DFT results

| Crystal | Symmetry | Method | Position of the lowest unoccupied 4f level (r2SCAN+U) [eV] | Position of the highest occupied 4f level (r2SCAN+U) [eV] |
|---|---|---|---|---|
| Cl₁₅Eu₈F | P2₁/m | r²SCAN+U, with Eu²⁺ and U = 5 eV | 12.2 | 1.7 |
| LiEuF3 | R-3c | r²SCAN+U, with Eu²⁺ and U = 5 eV | 14.8 | 3.9 |
| EuB2O3F2 | P63cm | r²SCAN+U, with Eu²⁺ and U = 5 eV | 13.7 | 2.8 |
| Cl₃EuLi | Pnma | r²SCAN+U, with Eu²⁺ and U = 5 eV | 12.2 | 1.7 |
| Eu₂S₄Si | P2₁/m | r²SCAN+U, with Eu²⁺ and U = 5 eV | 10.6 | 0.4 |
| AsEuNaS₄ | Ama2 | r²SCAN+U, with Eu²⁺ and U = 5 eV | 10.8 | 0.4 |
| NaEuBO3 | C2/c | r²SCAN+U, with Eu²⁺ and U = 5 eV | 12.5 | 1.8 |
| Ba₂EuO₃ | Cmcm | r²SCAN+U, with Eu²⁺ and U = 5 eV | 12.2 | 1.6 |
| EuIrNi | P4₁22 | r²SCAN+U, with Eu²⁺ and U = 5 eV | 8.7 | -0.8 |
| SrCaEuO3 | C2/c | r²SCAN+U, with Eu²⁺ and U = 5 eV | 12.8 | 2.3 |
| LiEuAlF6 | P-31c | r²SCAN+U, with Eu²⁺ and U = 5 eV | 15.3 | 4.5 |
| Eu₂F₆Sr | Immm | r²SCAN+U, with Eu²⁺ and U = 5 eV | 15.5 | 4.8 |
| Eu₃I₈Sn | P3̄m1 | r²SCAN+U, with Eu²⁺ and U = 5 eV | 10.1 | -0.4 |
| Eu2Bi2S5 | P-3m1 | r²SCAN+U, with Eu²⁺ and U = 5 eV | 10.2 | 0.1 |
| Br₂Eu₂S | P3̄m1 | r²SCAN+U, with Eu²⁺ and U = 5 eV | 11.4 | 1.1 |
| B2 EuS | - | r²SCAN+U, with Eu²⁺ and U = 5 eV | 9.1 | -1.1 |
| EuO₆SrTi₂ | Cmmm | r²SCAN+U, with Eu²⁺ and U = 5 eV | 12.5 | 1.7 |
| EuInAlS4 | Ama2 | r²SCAN+U, with Eu²⁺ and U = 5 eV | 11.1 | 0.6 |
| Cl₅Eu₃HS | Cm | r²SCAN+U, with Eu²⁺ and U = 5 eV | 11.2 | 0.9 |
| EuF₆Ge | R3̄m | r²SCAN+U, with Eu²⁺ and U = 5 eV | 14.8 | 3.8 |
| BeEuF₅Li | P3 | r²SCAN+U, with Eu²⁺ and U = 5 eV | 14.4 | 3.5 |
| EuRhGa2 | Cmcm | r²SCAN+U, with Eu²⁺ and U = 5 eV | 8.9 | -1.3 |
| EuLi₂Se₂ | P3̄m1 | r²SCAN+U, with Eu²⁺ and U = 5 eV | 10.7 | 0.4 |
| EuHI | P4/nmm | r²SCAN+U, with Eu²⁺ and U = 5 eV | 10.7 | 0.4 |
| C₂EuO₆Sr | R3m | r²SCAN+U, with Eu²⁺ and U = 5 eV | 12.8 | 1.9 |
| Eu2BS3Br | Cc | r²SCAN+U, with Eu²⁺ and U = 5 eV | 9.9 | -0.4 |
| EuClF | P4/nmm | r²SCAN+U, with Eu²⁺ and U = 5 eV | 13.4 | 2.7 |
| EuGa₂O₄ | C222₁ | r²SCAN+U, with Eu²⁺ and U = 5 eV | 13.0 | 2.4 |
| B₄EuO₇ | Pmn2₁ | r²SCAN+U, with Eu²⁺ and U = 5 eV | 13.3 | 2.5 |
| EuAl2H8 | I-4 | r²SCAN+U, with Eu²⁺ and U = 5 eV | 11.9 | 1.4 |
| Al₂Be₃EuO₇ | Cm | r²SCAN+U, with Eu²⁺ and U = 5 eV | 12.5 | 2.0 |
| CsEuF3 | Pnma | r²SCAN+U, with Eu²⁺ and U = 5 eV | 15.2 | 4.7 |